| Crystal | Space group | System | Method | Remark | Result |
|---|---|---|---|---|---|
| host-network oxygen near the interface of a-In3GaZn2O8 covered by a-HfO2 | - | 0.7 Å into the amorphous In3GaZn2O8 from interface 2, total charge +1, reaction: O-H → H on another O, sought towards the channel's middle | HSE06 | one path at one site in one model; the end is hardly a minimum; not checked against measurements | Ea,rev 0.02 eV; ΔE_rxn 0.24 eV |
| In + H dissociation channel of the isolated InH molecule | - | - | CCSD(T)//ωB97X-D3(BJ) | not checked against measurements | 0 K bond dissociation energy 2.46 eV |
| polycrystalline C54 TiSi2 interconnect line with no liner | - | aspect ratio of 2, T = 295 K, totally diffuse walls, grain length matching line width | r2SCAN + a Boltzmann-Landauer line model | not checked against measurements; some of the line model's inputs missed their lab checks | resistivity from phonon scattering 11.0 μΩ cm; resistivity added by wall scattering (10 nm wide trench) 9.11 μΩ cm; resistivity added by wall scattering (20 nm wide trench) 4.41 μΩ cm; resistivity added by grain-boundary scattering (10 nm wide trench) 20.6 μΩ cm; resistivity added by grain-boundary scattering (20 nm wide trench) 10.3 μΩ cm |
| clean (111) surface of copper | - | reaction Hf(NMe2)4 → Hf(NMe2)3* + NMe2* (Hf(NMe2)4 = tetrakis(dimethylamido)hafnium) at a full inhibitor layer of HCOOH (bound by HCOOH → CHO2* + ½ H2; 6.7 per nm²), cell footprint 1.48 nm², gas pressure set to 10 Pa | transition-state theory on optB88-vdW//r2SCAN+rVV10 | not checked against measurements; a lower path may exist; the inhibitors move aside, over an unknown barrier; the product can fall back, so it assumes a further step that takes 1 s; with estimated vibrations | log10(r_net / s⁻¹) per site at 150 °C, competing reactions neglected -3.3; log10(r_net / s⁻¹) per site at 250 °C, competing reactions neglected -6.2; log10(r_net / s⁻¹) per site at 350 °C, competing reactions neglected -8.1 |
| otherwise clean Si(001)-2×1 with rebonded SB steps | - | reaction H* + H* → H2(g) (recombinative desorption) at two neighbouring rebonded atoms at a step's foot (Si-H and Si-H), 4.73 nm² cell | rev-vdW-DF2//r2SCAN+rVV10 | not checked against measurements; a structure isn't fully relaxed; its electronic state is in doubt; other bonds change too; the steps were kept buckled, though a level form with spins is lower in some methods | overall reaction energy, products separated 1.99 eV |
| the gas-phase reaction SnCl3(OiPr) → SnCl2(OiPr) + Cl | - | - | a collision-limit estimate on ωB97M(2)//PBE0-D3(BJ) | not checked against measurements | log₁₀ of the upper-bound high-pressure-limit rate coefficient in s⁻¹ at 200 °C -22.0; log₁₀ of the upper-bound high-pressure-limit rate coefficient in s⁻¹ at 300 °C -15.2; log₁₀ of the upper-bound high-pressure-limit rate coefficient in s⁻¹ at 400 °C -10.3 |
| OH⁻-induced cleavage in water of the Ge–Si bond in a Ge(OSiH3)3-SiH3 cluster representing SiGe below its native oxide layer | - | with 3 extra explicit water molecules and 1 M etchant, via an associative route | LC-ωPBE-D3(BJ)/SMD//B3LYP-D4 | this method missed its lab check; the change with temperature is unreliable; ωB97M-V's barriers for Ge and SiGe are far above those from measured etch rates | base-10 logarithm of the per-bond Eyring rate in s⁻¹ at 80 °C and an etchant concentration of 1 mol L⁻¹ -4.4 |
| gas-phase dissociative electron attachment e⁻ + YEtCl2 → YEtCl⁻ + Cl | - | - | PBE0-D3(BJ)//ωB97X-D3(BJ) | not checked against measurements | 0 K thermochemical threshold energy 4.38 eV |
| CH on Mo(111) | - | slab cell with a surface area of 1.2 nm² | rev-vdW-DF2 | the surface itself rearranges; at best metastable in rev-vdW-DF2; lies above a mixture of thinner and denser layers in rev-vdW-DF2 | work function Φ at 9.2 nm⁻² 3.73 eV; mean net charge per adsorbate from Bader analysis, coverage 9.2 per nm² -1.01 e |
| Si (Fd-3m) with Bi on 1.56% of the Si sites (7.7×10²⁰ cm⁻³) | - | periodic array of neutral dopants, at the undoped r2SCAN lattice, no spin-orbit coupling | r2SCAN | not checked against measurements | change in VBM energy due to doping, with the host atom cores as reference -0.025 eV; unfolded weight at the valence band edge Ev 98 %; Bi contribution to the valence band maximum 3.3 %; ΔEC on doping (host-core aligned) -0.083 eV; Bloch spectral weight of the CB edge 90 %; CBM weight on Bi 5.5 % |
| wurtzite gallium nitride | - | interstitial N, Q = 0, S = 1/2, point group ~Cs | PBEsol on HSE06 geometries | - | total gallium spin population 0.10 electrons; total nitrogen spin population 0.90 electrons |
| isolated I⁰–Ta⁰ atom pair | - | lowest-energy state found, separate α and β spatial orbitals | scalar-relativistic ωB97M-V | unlike r2SCAN's | N↑ − N↓ at 0.45 Å separation 2; N↑ − N↓ at 1.5 Å separation 2; N↑ − N↓ at 1.6 Å separation 2; N↑ − N↓ at 1.8 Å separation 2; N↑ − N↓ at 2 Å separation 2; N↑ − N↓ at 2.2 Å separation 2 |
| reaction Al(CH3)2(Cp)* → Al(CH3)(Cp)* + CH3* on Al/Ni-terminated NiAl(110) | - | - | RPBE//rev-vdW-DF2 | this method puts whole depositions too far uphill | energy of reaction with all species adsorbed separately -0.08 eV |
| Cl2 adsorbed on the hydroxylated monoclinic HfO2 (-111) surface (2.3 terminal OH/nm² and 2.3 bridging OH/nm²) | - | intact molecule, surface coverage 0.76 nm^-2 | ωB97M-V//r2SCAN+rVV10 | not checked against measurements | energy of adsorption, negative when adsorption is favorable -0.52 eV |
| the gas-phase dissociation MoCl3(OEt)⁺ → MoCl2(OEt)⁺ + Cl | - | - | ωB97M-V//ωB97X-D3(BJ) | not checked against measurements | E_diss at 0 K 3.19 eV |
| amorphous Al2O3 with 7.2 OH per 100 Å² of surface | - | tricarbonyl(cycloheptatriene)molybdenum adsorbed on a full inhibitor layer of acetylacetone (enol) (bound by Hacac + OH* → C5H7O2* + H2O; 3.6 per nm²), in-plane cell area 1.11 nm² | transition-state theory on r2SCAN+rVV10 | not checked against measurements; one patch of a glass that a learned potential made; the slab has a lower form; with estimated vibrations | activation energy of non-dissociative desorption at 250 °C (Arrhenius) 0.58 eV; log10(ν_des / s⁻¹) for desorption of the intact molecule at 250 °C 17.9; common logarithm of k_des in s⁻¹ for the molecularly adsorbed species leaving intact at 150 °C 11.0; common logarithm of k_des in s⁻¹ for the molecularly adsorbed species leaving intact at 250 °C 12.4 |
| interstitial H near the interface of Al2O3 on As-terminated In0.5Ga0.5As(001) | - | 0.3 Å into the amorphous Al2O3 from interface 2, the lower As-terminated (001) face of In0.5Ga0.5As against Al2O3, bonded to 1 O at charge +1, bonded to 2 Al at charge -1 | r2SCAN | one site in one model; a metastable level in HSE06; includes a wider rearrangement of the stack; the H stays a proton, with its electrons on the stack's own atoms; its depth differs with its charge; the same calculation in HSE06 missed its lab check | thermodynamic charge-state transition energy (0/-1) from the valence band top of In0.5Ga0.5As 0.00 eV |
| amorphous InGaZnO4 (bare surface) | - | etch step *GaBr2 + HBr(g) → *GaBr2-Br + H (on 1 Br) (HBr splitting its H-Br bond; once the site has reacted with 2 HBr), at a site with one Ga that starts bonded to O at 1.86, O at 1.96, O at 2.01, O at 2.03 and Br at 2.36 Å, 1.16 nm² cell | r2SCAN+rVV10 | one patch of a glass that a learned potential made; the path only exchanges a proton, and ends with the molecule whole; the reference surface relaxed to a lower form; the site starts with other ligands than the equation's; so low a frequency is only rough | lower bound for the imaginary wavenumber at the transition state 29 cm⁻¹ |
| non-crystalline In–Ga–Zn oxide with [In]:[Ga]:[Zn] = 3:1:2 | - | O atom (bonded to 3 In at 2.03 to 2.14 Å), no defects, quench #6 | HSE06 on r2SCAN geometries | such values missed their lab check; a learned potential made the glass | ¹⁷O quadrupole coupling constant (C_Q) 5.33 MHz |
| heavily indium-doped Si3Ge (P-4m2) with 4.17% silicon-site substitution (1.5×10²¹ cm⁻³) | - | ordered alloy, periodic array of neutral dopants, site beside 2 Si and 2 Ge, at the undoped r2SCAN lattice, site symmetry mm2, no spin-orbit coupling | LAK on r2SCAN geometries | the same calculation in HSE06 missed its lab check; another form is close in energy, and other methods may prefer it; the band is ill-defined at some k-points; the mass is rough, as the band is strongly mixed | hole optical effective mass 0.403 m0; bare plasma frequency ωp 2.27 eV |
| gaseous Mn(EtCp) | - | name: (ethylcyclopentadienyl)manganese | ωB97M-V//ωB97X-D3(BJ) | - | 2S+1 (ground state) 7 |
| tetragonal (P42/nmc) HfO2 with Gd on 6.25% of the cation sites, Sc on 6.25% of the cation sites and compensating vacancies on 3.12% of the O sites | - | stress-free, one quasi-random Hf28Gd2Sc2O62 cell | r2SCAN+rVV10 | the tetragonal cell is distorted, and is tetragonal only on average | O effective coordination number 3.5; average bond distance of O to its bonded neighbors 2.144 Å |
| Al3Ni5 | Cmmm, orthorhombic | randomly distributed substitutional Al on Ni sites, 10% of Ni sites, equivalent to 6.2 per 100 total lattice sites | PBEsol | - | shortest Al–Al distance 2.49 Å; shortest Al–Ni distance 2.28 Å; shortest Ni–Ni distance 2.43 Å |
| monoclinic P21/c ZrO2 with 9.38% cation-site Ca doping and 4.69% of O sites vacant for charge compensation | - | zero stress, one Zr29Ca3O61 special quasirandom structure (SQS) | r2SCAN+rVV10 | not checked against measurements | bulk modulus (Voigt–Reuss–Hill average) 190 GPa; Hill shear modulus, GH 81 GPa |